DFT results

With DFT (r2SCAN), we obtain for a Ru interstitial in ordered In0.125Al0.875N (space group Cm) (chemically ordered alloy) (remark: this charge state isn't settled) a net atomic charge of Ru from Bader analysis, defect charge state +3 of 0.75 e, a net atomic charge of Ru from Bader analysis, defect charge state +2 of 0.40 e, a net atomic charge of Ru from Bader analysis, defect charge state +1 of -0.03 e, a net atomic charge of Ru from Bader analysis, defect charge state -1 of -0.96 e and a net atomic charge of Ru from Bader analysis, defect charge state -2 of -1.41 e. With DFT (r2SCAN), we obtain for interstitial Ru in monoclinic ZrO2 (space group P21/c) a net atomic charge of Ru from Bader analysis, defect charge state +4 of 1.71 e, a net atomic charge of Ru from Bader analysis, defect charge state +3 of 1.39 e, a net atomic charge of Ru from Bader analysis, defect charge state +2 of 1.05 e, a net atomic charge of Ru from Bader analysis, defect charge state +1 of 0.67 e, a net atomic charge of Ru from Bader analysis, defect charge state 0 of 0.32 e and a net atomic charge of Ru from Bader analysis, defect charge state -2 of -0.26 e. Calculations on a Ru interstitial in cubic BAs (space group F-43m) with DFT (r2SCAN) yield a net atomic charge of Ru from Bader analysis, defect charge state +1 of -0.05 e, a net atomic charge of Ru from Bader analysis, defect charge state 0 of -0.06 e and a net atomic charge of Ru from Bader analysis, defect charge state -1 of -0.19 e. Calculations on the added Ru atom (originally bonded to 3 Ru) carrying 2 acac on adatom-bearing Ru(0001) (1.57 nm² surface cell) with r2SCAN+rVV10 yield a Bader atomic charge of Ru of 0.99 e, a total ligand charge by Bader partitioning of -2.07 e, a Ru atom outward displacement of 0.34 Å, a d_min(Ru–surface) of 2.55 Å and a remaining surface coordination of the Ru atom, ligands excluded of 3. With DFT (r2SCAN), we obtain for a Ru atom occupying a Ta lattice site in orthorhombic Ta3N5 (site 8f (6 × N, mean bond length 2.09 Å)) a net atomic charge of Ru from Bader analysis, defect charge state +3 of 1.33 e, a net atomic charge of Ru from Bader analysis, defect charge state 0 of 1.71 e, a net atomic charge of Ru from Bader analysis, defect charge state -1 of 1.49 e, a net atomic charge of Ru from Bader analysis, defect charge state -2 of 1.29 e and a net atomic charge of Ru from Bader analysis, defect charge state -3 of 1.13 e. Calculations on a Ru atom occupying a Cd lattice site in hexagonal CdSe with r2SCAN+rVV10 yield a net atomic charge of Ru from Bader analysis, defect charge state +2 of 0.59 e and a net atomic charge of Ru from Bader analysis, defect charge state +1 of 0.58 e. With DFT (r2SCAN), we obtain for a Ru interstitial in ordered Ga0.125Al0.875N (space group Cm) (chemically ordered alloy) a net atomic charge of Ru from Bader analysis, defect charge state +3 of 0.71 e, a net atomic charge of Ru from Bader analysis, defect charge state +2 of 0.33 e, a net atomic charge of Ru from Bader analysis, defect charge state +1 of -0.13 e, a net atomic charge of Ru from Bader analysis, defect charge state -1 of -0.75 e and a net atomic charge of Ru from Bader analysis, defect charge state -2 of -1.11 e. With r2SCAN+rVV10, we obtain for a Ru interstitial in zinc-blende InSb (space group F-43m) (remark: the guest may have taken a host atom's site) a net atomic charge of Ru from Bader analysis, defect charge state +1 of -0.33 e. Calculations on a Ru atom occupying a Sc lattice site in ordered Sc0.125Al0.875N (space group Cm) (chemically ordered alloy) with DFT (r2SCAN) (remark: this charge state isn't settled) yield a net atomic charge of Ru from Bader analysis, defect charge state -1 of 0.78 e.